| formula | symmetry | case | theory | remark | isotropic ¹⁷⁷Hf hyperfine coupling a [MHz] | axial ¹⁷⁷Hf hyperfine coupling b (A∥ = a + 2b) [MHz] |
|---|---|---|---|---|---|---|
| monoclinic HfO2 | P21/c | Sn on Hf's site next to a vacancy of O, charge +1, spin 1/2, on the O site with 3 Hf at a mean 2.08 Å, about C1 symmetry, nucleus: Hf with 6 O at 2.01 to 2.21 Å, 3.38 Å from the atom with the most spin | DFT-HSE06 | this charge is never the stable one; the isotropic part lacks core polarization | 12.2 | 1.41 |